Calculated properties

We ran RPBE on AlGeSb (P-3m1, no. 164) (remark: −0.11 eV on another face) and found that its ΔE(*O) − ΔE(*CO) (GGA-RPBE) is -1.05 eV.